When HfTiS4 in P-3m1 (3 + 3 superlattice) is calculated with TM, the computed Eg is 0.3 eV.
We ran r2SCAN on Y2MoO2 in I4/mmm and found that its computed Eg is 0.0 eV.
We ran HSE06 on FeN2 in Pnnm and found that its computed Eg is 0.0 eV.
We ran BEEF-vdW on BaGa3Si in I4mm and found that its computed Eg is 0.0 eV.